Computed values

Q: What does r²SCAN ΔSCF on r²SCAN+rVV10 geometries give for a surface Ni atom (bonded to 4 Si, and to N of the adsorbate; 0.4 Å above the adsorbate-free surface's top heavy atom) beside reacted N2O (split into N2 (on Ni) and O (on Si)) on bare NiSi(010), in the setting Pnma, whose b is the shortest axis (coverage 0.89 per nm²) (remark: its lab check passed, but had no case like this; the thin slab distorts; the surface is metastable, as it has a lower form; its calibration, in a metal, may not carry over; other products may be lower)?
A: The core-level Ni 2p3/2 binding energy (from the Fermi level, calibrated to one measured line) is 853.10 eV.

Q: What does r2SCAN give for a Ga atom (neighbours O at 1.90, 1.90 and 1.91 Å; H at 1.56 Å; nearest metal Ga at 2.92 Å; 1.56 Å from the defect) at an O vacancy holding one H (charge -1; as H on metal; the missing O was bonded to 1 In and 2 Ga; nearest metals Ga at 1.4 Å, In at 1.9 Å, Ga at 2.1 Å, In at 3.4 Å and Ga at 3.5 Å) in amorphous mixed oxide of indium, gallium and zinc in the atomic proportions 1:4:1 (remark: such values missed their lab check; a learned potential made the glass; metals trap two of the electrons, and in HSE06 such forms are almost never as stable as charge +1)?
A: The quadrupole coupling C_Q of ⁷¹Ga is 38.8 MHz and the field-gradient asymmetry η is 0.56.